At the r2SCAN+rVV10 level, an I atom (bonded to Zr of the surface; accepting 2 H bonds from O) of reacted HI (split into I (on Zr) and H (on O)) on hydroxylated (-111) face of monoclinic-phase ZrO2 bearing 4.5 bridging OH groups per square nanometer (coverage 0.75 per nm²) (remark: other products may be lower) shows a distance from adsorbate I to the bonded surface Zr atom of 3.06 Å, a minimum H···A hydrogen-bond distance with this atom as acceptor A and O as donor of 2.50 Å and a height relative to the topmost heavy atom of the surface before adsorption of 1.3 Å.